Computed values

Calculations on Cu2HfS2Se (C2/m) with HSE yield a theoretical smallest direct gap of 1.893 eV. With GGA-PBEsol, we obtain for Nb2V3Al (P63/mmc) a density of states within about 0.4 eV of the Fermi level of 1.050 states/eV per atom. With HSE, we obtain for the (10-10) surface of K2AgVCl6 (P-3m1) (film thickness 17.8 Å) a net moment of 0.20 μB/atom. With r²SCAN, we obtain for a (110)-oriented film of Hf2NbGa (≈7 Å thick, Ga → Al substitution at the outermost Ga sites) a work function of 4.49 eV. With r²SCAN, we obtain for the Cd_In defect (site 3 of 3) in InAlPSb (Pmm2) (1 out of 6) a lattice constant a of 4.231 Å, a lattice constant b of 4.167 Å, a lattice constant c of 18.43 Å, a mean distance from the doped site to its 4 nearest neighbours of 2.683 Å and a change in volume per atom of -0.494 %. Calculations on the (101) surface of Y4ZnAl (P4/mmm) (film thickness 10.1 Å) with DFT-LDA yield a theoretical band gap of 0.00 eV. With HSE12s, we obtain for the (010) surface of InGa4As5 (Cm) (film thickness 8.1 Å) a theoretical smallest direct gap of 1.887 eV. In the lab, Ga0.8In0.2As (alloy, F-43m) shows a band gap of 1.13 eV (film, 300 K, direct, epitaxial single crystal on (100) GaAs, n = 1e17 to 1e18 cm-3, electroreflectance). Calculations on Ru2Co3 (Immm) with r²SCAN yield a net moment of 1.25 μB/atom.